Calculated properties

The square-microfaceted, densely packed step (type A) on the (111) surface, terminated by Ti atoms, of TiN in No. 225 (unreconstructed single-layer step, vicinal (223) surface, terrace width 12.0 Å, most stable edge termination in PBEsol at mid-range chemical potentials, lowest-coordinated atom 3-fold N, excess of 1.3 N atoms per period relative to bulk plus terraces, for the 5-fold coordinated Ti atom (cutoff 2.53 Å)) was studied in PBEsol, where its outward displacement from the bulk position normal to the vicinal surface equals 0.07 Å, its average bond length change relative to bulk equals -2.4 % and its centre of the occupied d band (εd − EF) equals -3.36 eV. Within PBEsol, a step kink (close-packed steps, A/B alternating) on the (0001) surface of Co in No. 194 (no reconstruction, (-1 3 -2 18) vicinal surface with 7.7 Å wide terraces and a kink-kink distance of 6.1 Å, average of A- and B-type steps, average for 6-fold coordinated Co atoms (neighbors within 2.92 Å)) is found to have an outward displacement from the bulk position normal to the vicinal surface of -0.14 Å, an average bond length change relative to bulk of -2.8 %, a centre of the occupied d band (εd − EF) of -2.02 eV and a local magnetic moment of 1.87 Bohr magnetons.